formula; space group; functional; result
monoclinic La₃Rh₂Ge₄; C2/m; DFT-r2SCAN; "elastic constant (C44) 36.8 GPa; elastic constant (C55) 41.1 GPa; elastic constant (C66) 62.5 GPa; elastic constant (C15) 8.6 GPa; elastic constant (C25) -2.2 GPa; elastic constant (C35) -13.2 GPa"
tetragonal La₅Ga₂Bi; I4/mcm; DFT-r2SCAN; "elastic constant (C11) 80.8 GPa; elastic constant (C12) 16.0 GPa; elastic constant (C13) 30.6 GPa; elastic constant (C33) 58.4 GPa; elastic constant (C44) 25.2 GPa; elastic constant (C66) 17.0 GPa"
orthorhombic TmSnGe; Cmcm; DFT-r2SCAN; "elastic constant (C44) 44.1 GPa; elastic constant (C55) 76.5 GPa; elastic constant (C66) 49.6 GPa"
Ta2Se3; P21/m; DFT-r2SCAN; "elastic constant (C44) 60.6 GPa; elastic constant (C55) 52.3 GPa; elastic constant (C66) 44.4 GPa; elastic constant (C15) 23.7 GPa; elastic constant (C25) 13.7 GPa; elastic constant (C35) 19.5 GPa"
Y3Au2Ge4; C2/m; DFT-r2SCAN; "elastic constant (C11) 147 GPa; elastic constant (C12) 71.8 GPa; elastic constant (C13) 57.1 GPa; elastic constant (C22) 181 GPa; elastic constant (C23) 62.3 GPa; elastic constant (C33) 176 GPa"
tetragonal YPd₂Ga₂; P4/nmm; DFT-r2SCAN; "elastic constant (C11) 132 GPa; elastic constant (C12) 93.2 GPa; elastic constant (C13) 122 GPa; elastic constant (C33) 134 GPa; elastic constant (C44) 34.8 GPa; elastic constant (C66) 12.6 GPa"
rhombohedral Ca₄Au₃Sn; R3̄m; DFT-r2SCAN; "elastic constant (C11) 86.9 GPa; elastic constant (C12) 38.0 GPa; elastic constant (C13) 29.2 GPa; elastic constant (C33) 86.9 GPa; elastic constant (C44) 25.9 GPa; elastic constant (C14) -4.6 GPa"
In2SnSe4; C2/m; r2SCAN+rVV10; "elastic constant (C11) 67.7 GPa; elastic constant (C12) 36.0 GPa; elastic constant (C13) 31.5 GPa; elastic constant (C22) 82.0 GPa; elastic constant (C23) 23.6 GPa; elastic constant (C33) 92.8 GPa"
tetragonal SrCrNiAs₂; I4̄m2; DFT-r2SCAN; "elastic constant (C11) 139 GPa; elastic constant (C12) 35.2 GPa; elastic constant (C13) 45.2 GPa; elastic constant (C33) 90.2 GPa; elastic constant (C44) 28.3 GPa; elastic constant (C66) 50.3 GPa"
MgPdPtAu; Pmmm; DFT-r2SCAN; "elastic constant (C11) 204 GPa; elastic constant (C12) 136 GPa; elastic constant (C13) 144 GPa; elastic constant (C22) 202 GPa; elastic constant (C23) 129 GPa; elastic constant (C33) 198 GPa"
tetragonal Sc₅PdAg₄; P4/mmm; DFT-r2SCAN; "elastic constant (C11) 129 GPa; elastic constant (C12) 77.6 GPa; elastic constant (C13) 78.0 GPa; elastic constant (C33) 126 GPa; elastic constant (C44) 43.7 GPa; elastic constant (C66) 43.2 GPa"
monoclinic Yb₂Zn₃Ge₃; C2/m; DFT-r2SCAN; elastic constant (C46) 4.7 GPa
BaYAgTe3; P21/m; r2SCAN+rVV10; "elastic constant (C44) 20.6 GPa; elastic constant (C55) 15.3 GPa; elastic constant (C66) 34.5 GPa; elastic constant (C15) -4.2 GPa; elastic constant (C25) -1.3 GPa; elastic constant (C35) 1.1 GPa"
monoclinic C₆H₄PbS₂; P2₁/c; r2SCAN+rVV10; "elastic constant (C11) 30.9 GPa; elastic constant (C12) 25.7 GPa; elastic constant (C13) 18.5 GPa; elastic constant (C22) 38.1 GPa; elastic constant (C23) 25.7 GPa; elastic constant (C33) 86.4 GPa"
orthorhombic Bi₂MoO₆; Pbca; DFT-r2SCAN; "elastic constant (C11) 170 GPa; elastic constant (C12) 2.2 GPa; elastic constant (C13) 27.7 GPa; elastic constant (C22) 141 GPa; elastic constant (C23) -0.3 GPa; elastic constant (C33) 92.9 GPa"
orthorhombic TaVW; Imma; DFT-r2SCAN; "elastic constant (C44) 101 GPa; elastic constant (C55) 111 GPa; elastic constant (C66) 95.7 GPa"
triclinic UP₂O₇; P1; r2SCAN+U; "elastic constant (C11) 124 GPa; elastic constant (C12) 28.7 GPa; elastic constant (C13) 26.0 GPa; elastic constant (C22) 47.2 GPa; elastic constant (C23) 34.6 GPa; elastic constant (C33) 57.1 GPa"
TiNbGa; P63/mmc; DFT-r2SCAN; "elastic constant (C11) 280 GPa; elastic constant (C12) 109 GPa; elastic constant (C13) 72.0 GPa; elastic constant (C33) 320 GPa; elastic constant (C44) 74.4 GPa"
orthorhombic IrAsSe; Pca2₁; DFT-r2SCAN; "elastic constant (C11) 359 GPa; elastic constant (C12) 70.4 GPa; elastic constant (C13) 71.6 GPa; elastic constant (C22) 352 GPa; elastic constant (C23) 69.9 GPa; elastic constant (C33) 362 GPa"
MnPt9Al2; P4/mmm; DFT-r2SCAN; "elastic constant (C11) 325 GPa; elastic constant (C12) 198 GPa; elastic constant (C13) 195 GPa; elastic constant (C33) 329 GPa; elastic constant (C44) 112 GPa; elastic constant (C66) 114 GPa"
cubic BaCa₃Ni; Pm3̄m; DFT-r2SCAN; "elastic constant (C11) 36.5 GPa; elastic constant (C12) 15.4 GPa; elastic constant (C44) 13.7 GPa"
MgAl2(PO4)2(OH)2·8H2O; P-1; DFT-r2SCAN; "elastic constant (C44) 24.6 GPa; elastic constant (C55) 35.8 GPa; elastic constant (C66) 39.6 GPa; elastic constant (C14) 2.2 GPa; elastic constant (C15) -2.2 GPa; elastic constant (C16) 4.4 GPa"
C6H10CoO6; C2/c; r2SCAN+U+rVV10; elastic constant (C46) -1.0 GPa
triclinic C₁₄H₁₈N₁₂O₈Zn; P1̄; r2SCAN+rVV10; "elastic constant (C11) 23.9 GPa; elastic constant (C12) 19.0 GPa; elastic constant (C13) 12.4 GPa; elastic constant (C22) 36.8 GPa; elastic constant (C23) 5.2 GPa; elastic constant (C33) 25.3 GPa"
monoclinic CsNa₂Be₆(BO₃)₅; C2; DFT-r2SCAN; elastic constant (C46) 26.3 GPa
orthorhombic HoPdGa; Pnma; DFT-r2SCAN; "elastic constant (C44) 46.4 GPa; elastic constant (C55) 12.4 GPa; elastic constant (C66) 21.3 GPa"
hexagonal Zr₆RhGe₂; P6̄2m; DFT-r2SCAN; "elastic constant (C11) 192 GPa; elastic constant (C12) 67.2 GPa; elastic constant (C13) 114 GPa; elastic constant (C33) 145 GPa; elastic constant (C44) 68.0 GPa"
monoclinic Sr₃Ag₂Si₄; C2/m; DFT-r2SCAN; elastic constant (C46) -5.5 GPa
triclinic C₁₃H₁₄AgClN₂O₄S₂; P1̄; r2SCAN+rVV10; "elastic constant (C11) 16.6 GPa; elastic constant (C12) 7.9 GPa; elastic constant (C13) 10.5 GPa; elastic constant (C22) 37.5 GPa; elastic constant (C23) 13.1 GPa; elastic constant (C33) 24.4 GPa"
monoclinic Cu₃Te₄; C2/m; r2SCAN+rVV10; "elastic constant (C44) 15.6 GPa; elastic constant (C55) 12.8 GPa; elastic constant (C66) 11.0 GPa; elastic constant (C15) -8.6 GPa; elastic constant (C25) 1.6 GPa; elastic constant (C35) -8.4 GPa"
Rb2VO(P2O7); P212121; r2SCAN+U; "elastic constant (C11) 81.6 GPa; elastic constant (C12) 21.0 GPa; elastic constant (C13) 18.4 GPa; elastic constant (C22) 62.0 GPa; elastic constant (C23) 27.7 GPa; elastic constant (C33) 38.9 GPa"
orthorhombic Na₂ZnSi₂O₆; Fdd2; DFT-r2SCAN; "elastic constant (C44) 45.1 GPa; elastic constant (C55) 55.0 GPa; elastic constant (C66) 44.5 GPa"